{"compound": "Mg_Hf in the TiN(001)/a-HfO2/TiN(001) stack", "system": "2.4 Å from the outermost atomic plane of the electrode at interface 1, coordinated by 1 N and 5 O, 8.6×10¹³ cm⁻²", "method": "HSE06", "remark": "one site in one model; only its sign was checked against measurements", "shift of the electron barrier (positive if the effective work function rises) [eV]": 0.27}
{"compound": "C interstitial defect in a-HfO2/a-SiO2 sandwiched by two TiN(001) electrodes with 1.7 excess O/nm²", "system": "in the electrode's outer plane at interface 1 (with the amorphous HfO2), 8.6×10¹³ per cm²", "method": "PBEsol", "remark": "one site in one model; includes a wider rearrangement of the stack; only its sign was checked against measurements", "shift of the electron barrier (positive if the effective work function rises) [eV]": -0.01}
{"compound": "F interstitial in a stack of amorphous Ta2O5 between two TiN(001) electrodes with 5.2 more O per nm²", "system": "d = 2.0 Å from the electrode's outermost plane, interface 1, 8.6×10¹³ cm^-2", "method": "PBEsol", "remark": "one site in one model; only its sign was checked against measurements", "shift of the electron barrier (positive if the effective work function rises) [eV]": 0.15}